First-principles data

Calculations on a lattice Ga atom given an initial recoil energy in GaP (space group F-43m) (PKA bonded to 4 P, 144-atom supercell, 0 K, recoil along [0.27 -0.77 1], 48° from the direction to a bonded neighbor, impact parameter 0.9 Å relative to the Ga atom 3.8 Å ahead) with r2SCAN molecular dynamics (remark: not checked against measurements; from the kinematics of one head-on collision with a free atom) yield a threshold H ion energy for any lasting displacement damage of 222 eV, a threshold He ion energy for any lasting displacement damage of 60.9 eV, a threshold B ion energy for any lasting displacement damage of 26.9 eV, a threshold F ion energy for any lasting displacement damage of 18.6 eV, a threshold Ar ion energy for any lasting displacement damage of 13.5 eV and a threshold As ion energy for any lasting displacement damage of 12.5 eV.
Calculations on a recoiling O atom in InGaZnO4 (layered, Ga/Zn-ordered structure, axes b < a < c, bonded to 2 Ga and 2 Zn, 182-atom cell at 0 K, kicked about 3° off [-100], 58° from pointing at a bonded neighbour, on a line that passes 0.5 Å from the Ga atom 3.9 Å ahead) with r2SCAN molecular dynamics (remark: this method missed its lab check in oxides; may be off, as a trajectory didn't conserve energy well; from the kinematics of one head-on collision with a free atom) yield a threshold H ion energy for any lasting displacement damage of 106 eV, a threshold He ion energy for any lasting displacement damage of 37.0 eV, a threshold B ion energy for any lasting displacement damage of 24.6 eV, a threshold F ion energy for any lasting displacement damage of 23.9 eV, a threshold Ar ion energy for any lasting displacement damage of 29.0 eV and a threshold As ion energy for any lasting displacement damage of 40.9 eV.
Calculations on a recoiling O atom in HfO2 (monoclinic baddeleyite structure, axes a < b < c, β = 99°, bonded to 4 Hf, 192-atom cell at 0 K, kicked about 3° off the line of one of its bonds, away from that neighbour, 43° from pointing at a bonded neighbour, 129° from the c axis, on a line that passes 0.9 Å from the O atom 3.7 Å ahead) with r2SCAN molecular dynamics (remark: this method missed its lab check in oxides; from the kinematics of one head-on collision with a free atom) yield a threshold H ion energy for any lasting displacement damage of 153 eV, a threshold He ion energy for any lasting displacement damage of 53.4 eV, a threshold B ion energy for any lasting displacement damage of 35.5 eV, a threshold F ion energy for any lasting displacement damage of 34.5 eV, a threshold Ar ion energy for any lasting displacement damage of 41.9 eV and a threshold As ion energy for any lasting displacement damage of 59.0 eV.